DFT results

[r2SCAN+rVV10] bare α-quartz SiO2(0001), closed by siloxane bridges, band of the antisymmetric C-H stretch of CH3 bonded to N (the highest in wavenumber of 4 such; one mode per cell) at the reacting site after the step Hf(NEtMe)4 → Hf(NEtMe)3* + NEtMe*, 1.4 nm² cell (remark: the product may have lower forms): average bond length for the stretching mode = 1.076 Å, Cartesian IFC between the bonded atoms in the bond direction = 33.7 eV/Å²
[DFT-PBEsol] H–Si(100)(2×1) with one Si–H bond per dimer atom, band of the symmetric C-H stretch of CH3 bonded to C (one mode per cell) at the reacting site after the step Si-H* + Hf(NEtMe)4 → Si-NEtMe* + HfH(NEtMe)3, 1.2 nm² cell (remark: the product may have lower forms): average bond length for the stretching mode = 1.103 Å